First-principles data

the gas-phase dissociative electron attachment e⁻ + SbH(iPr)2 → SbH(iPr)⁻ + iPr by r2SCAN-D4//ωB97X-D3(BJ) (remark: not checked against measurements) => thermodynamic threshold (T = 0 K) 0.79 eV
gas-phase ion-pair formation e⁻ + IrCp(OH2) → Ir(OH2)⁺ + Cp⁻ + e⁻ by CCSD(T)//ωB97X-D3(BJ) (remark: not checked against measurements; includes a large, rough spin-orbit shift; a ground state's spin is unsure) => thermodynamic threshold (T = 0 K) 9.10 eV
gas-phase dissociative electron attachment e⁻ + TeH(hmds) → Te(hmds)⁻ + H, hmds: bis(trimethylsilyl)amido by r2SCAN-D4//ωB97X-D3(BJ) (remark: not checked against measurements) => thermodynamic threshold (T = 0 K) 0.54 eV
the gas-phase dissociative electron attachment e⁻ + CrO2(OEt)2 → CrO2(OEt) + OEt⁻ by B2GP-PLYP-D3(BJ)//ωB97X-D3(BJ) (remark: not checked against measurements; the double hybrid and the other functionals disagree; spin-contaminated) => thermodynamic threshold (T = 0 K) 4.22 eV